SrCoIrGe2 (space group I-4m2) was studied in r2SCAN, where its DOS at the Fermi level equals 0.28 per eV per atom. orthorhombic BiHf3 (space group Cmcm) was studied in r2SCAN, where its Hf–Hf nearest-neighbor distance equals 2.99 Å and its distance between the nearest hafnium and bismuth atoms equals 3.05 Å. Sr8SbP4 (space group C2/m) was studied in r2SCAN+rVV10, where its density of states at the Fermi level with spin-orbit coupling equals 0.12 per eV per atom. triclinic PuHg2TlBr8 (space group P-1) was studied in HSE06, where its theoretical minimum direct band gap equals 2.84 eV. hexagonal In3AgCa3Si2 (space group P-62m) was studied in r2SCAN, where its wavelength of the reflectance dip equals 690 nm and its reflectance at the local minimum of the reflection spectrum equals 52 %. Within r2SCAN+rVV10, orthorhombic C7H7BF3KO (space group Pca2_1) is found to have a hole effective density of states (Nv) at 300 K of 2.1e+21 cm⁻³ and an energy separation ΔE to the next valence band of 0.00 eV. Within r2SCAN, orthorhombic Al6GaRu5 (space group Immm) is found to have an electron occupation of the 3p subshell per aluminum atom of 2.0 and a DOS-weighted average of E − EF over occupied Al 3p states of -4.30 eV. Mg3Pt3CuZn2 (space group P-62m) was studied in r2SCAN, where its resistivity–mean free path product along the worst axis equals 15.3 ×10⁻¹⁶ Ω m². Sb-121 Moessbauer spectrometry of tetragonal Ag2ScSb (space group P4/mmm) was studied in r2SCAN, where its Sb isomer shift δ (vs. InSb) equals 0.27 mm/s, its electric quadrupole interaction parameter eQV_zz for antimony equals -15.76 mm/s, its principal EFG component Vzz at the Sb site equals 35.9 ×10²¹ V/m² and its asymmetry parameter η of the Sb EFG tensor equals 0.00. cubic Sc2MgO4 (space group Fd-3m) was studied in r2SCAN, where its electron occupation of the 3d subshell per scandium atom equals 1.2, its barycentre of the filled part of the Sc 3d band referenced to the valence band edge Ev equals -2.05 eV, its electron occupation of the 2p subshell per oxygen atom equals 5.1 and its barycentre of the filled part of the O 2p band referenced to the valence band edge Ev equals -1.58 eV. orthorhombic AuNdO3 (space group Pbcm) was studied in r2SCAN, where its distance between the nearest gold and oxygen atoms equals 1.98 Å and its distance between the nearest neodymium and oxygen atoms equals 2.39 Å. monoclinic Nb8Ta3 (space group C2/m) was studied in r2SCAN, where its intraband plasma frequency equals 6.86 eV, its root mean square (RMS) electron velocity on the Fermi surface equals 4.93 ×10⁵ m/s, its figure of merit ρ0λ equals 5.64 ×10⁻¹⁶ Ω m², its smallest intraband plasma frequency equals 6.71 eV, its ωp,max equals 7.04 eV and its ρλ product along the best axis equals 5.38 ×10⁻¹⁶ Ω m². trigonal MoAgTeO6 (space group P-31c) was studied in r2SCAN, where its highest spin moment in any atom-centred sphere equals 0.42 Bohr magnetons. Within r2SCAN+U+rVV10, In2GaTiBr6 (space group P-1) is found to have a heat of formation of -0.94 eV atom⁻¹. orthorhombic Sn2CoLa (space group Pnma) was studied in r2SCAN, where its distance between the nearest cobalt and tin atoms equals 2.53 Å and its distance between the nearest lanthanum and cobalt atoms equals 3.26 Å. monoclinic AgKRbBr3 (space group P2_1/m) was studied in r2SCAN + SOC, where its spin-splitting energy ΔE (VB) equals 0.00 meV, its α (VB spin splitting) equals 0.00 eV Å, its spin splitting of the conduction band equals 0.00 meV and its spin-splitting coefficient α for conduction electrons equals 0.00 eV Å. Within r2SCAN, monoclinic Ag4Pt3 (space group C2/m) is found to have a 5d-projected local density of states at the Fermi level per eV per platinum atom of 0.64 and a 4d-projected local density of states at the Fermi level per eV per silver atom of 0.052. Within r2SCAN, MnAu4Al (space group C2/m) is found to have a magnitude of CQ(Al) of 2.15 MHz and a position of the highest-frequency peak in the aluminum NQR spectrum of 0.638 MHz. Within HSE06, K2BaBr6 (space group P-1) is found to have a theoretical minimum direct band gap of 3.07 eV and a theoretical band-gap energy (incl. SOC) of 3.02 eV. Within r2SCAN, orthorhombic Fe8Si2B3 (space group Pmmn) is found to have a magnetic moment per atom of 1.31 Bohr magnetons per atom. Within r2SCAN+rVV10 shifted to the HSE06 gap, Cu2CdSnTe4 (space group I-42m) is found to have a refractive index extrapolated to infinite wavelength of 3.45, a high-frequency dielectric constant of 11.9, a real refractive index (589 nm) of 2.92, a long-wavelength Δn of 0.201, a birefringence value (Δn) at λ = 589 nm of 0.051 and an E_onset (direct absorption, α = 1/μm) of 0.74 eV. monoclinic Ni2Co (space group P2_1/m) was studied in r2SCAN, where its site-resolved magnetic moment (Co) equals 1.99 Bohr magnetons. tetragonal CuLaSi (space group I4_1md) was studied in r2SCAN, where its ε1 at 633 nm equals 3.2 and its imaginary part of the relative permittivity at 633 nm equals 14. tetragonal CoNb4Ge (space group P4/mcc) was studied in r2SCAN, where its B0 equals 194 GPa.